At the PBEsol on HSE06 geometries level, the point defect S_O in ordered Hf0.5Zr0.5O2 [Pc] (polar orthorhombic phase, Hf and Zr in alternate (001) planes, charge +1, spin 1/2, on the O site with 2 Hf and 1 Zr at a mean 2.11 Å, about C1 symmetry, nucleus: Hf with 6 O at 2.03 to 2.25 Å and 1 S at 2.37 Å, 2.37 Å from the atom with the most spin) (remark: this charge is never the stable one; the isotropic part lacks core polarization) shows an isotropic component of the ¹⁷⁷Hf hyperfine tensor of -10.8 MHz and a dipolar ¹⁷⁷Hf hyperfine coupling constant T (A∥ = a_iso + 2T) of -0.52 MHz. According to PBEsol on HSE06 geometries, Al on Hf's site next to W on Hf's site in monoclinic HfO2 [P21/c] (charge -2, spin 3/2, about C1 symmetry, nucleus: Hf with 7 O at 1.99 to 2.29 Å, 3.83 Å from the atom with the most spin) (remark: hardly checked against measurements for such a metal; the isotropic part lacks core polarization) has an isotropic component of the ¹⁷⁷Hf hyperfine tensor of 6.92 MHz and a dipolar ¹⁷⁷Hf hyperfine coupling constant T (A∥ = a_iso + 2T) of -0.53 MHz. At the PBEsol on HSE06 geometries level, the (Si_Hf–H_i) defect complex in hafnium silicate [I41/amd] (charge 0, spin 1/2, about C1 symmetry, nucleus: Hf with 8 O at 2.07 to 2.27 Å, 6.97 Å from the atom with the most spin) (remark: this charge is never the stable one; the isotropic part lacks core polarization) shows an isotropic component of the ¹⁷⁷Hf hyperfine tensor of 3.01 MHz and a dipolar ¹⁷⁷Hf hyperfine coupling constant T (A∥ = a_iso + 2T) of 0.17 MHz. According to DD-PBE0 on HSE06 geometries, the (Ca_Y–Hf_Y) defect complex in cubic yttrium oxide [Ia-3] (charge +1, spin 1/2, on the Y site with 6 O at a mean 2.28 Å and the Y site with 6 O at a mean 2.28 Å, about C1 symmetry, nucleus: Hf with 6 O at 2.06 to 2.21 Å, part of the defect, 5.6 Å from the atom with the most spin) (remark: the isotropic part lacks core polarization) has an isotropic component of the ¹⁷⁷Hf hyperfine tensor of -0.07 MHz and a dipolar ¹⁷⁷Hf hyperfine coupling constant T (A∥ = a_iso + 2T) of 0.01 MHz. At the r²SCAN on HSE06 geometries level, the (Hf_Al–Hf_Al) defect complex in 2H-aluminum nitride (charge 0, spin 1, about Cs symmetry, nucleus: Hf with 5 N at 2.05 to 2.90 Å, part of the defect and with the most spin, mean of 2 alike) (remark: hardly checked against measurements for such a metal; the ground state is unsure; the orbital term is left out, and may be large; the isotropic part lacks core polarization) shows an isotropic component of the ¹⁷⁷Hf hyperfine tensor of 60.3 MHz and a dipolar ¹⁷⁷Hf hyperfine coupling constant T (A∥ = a_iso + 2T) of 14.0 MHz.